DFT results

PBEsol ΔSCF on r2SCAN+rVV10 geometries predicts that an O atom (in C11H19O2Ti; bonded to H and Ti, and to Ti of the surface) of the adsorbed product of the step O-Ti(C5Me5)(OMe)2* + H2O → O-Ti(C5Me5)(OH)(OMe)* + MeOH (earlier: Ti(C5Me5)(OMe)3 binds at O-H and loses OMe as MeOH) on hydroxylated anatase TiO₂ (001) facet with 4.7 singly coordinated OH groups per nm² (coverage 0.78 per nm²) (remark: its lab check passed, but had no case like this; the real surface's full reconstruction is left out; the product may have lower forms) has a binding energy Eb of the oxygen 1s level with respect to the vacuum level of the surface without adsorbates (calibrated to one measured line) of 537.49 eV and an oxygen 1s core-electron binding energy shift (ΔCEBE) from the same level in the substrate of 1.81 eV.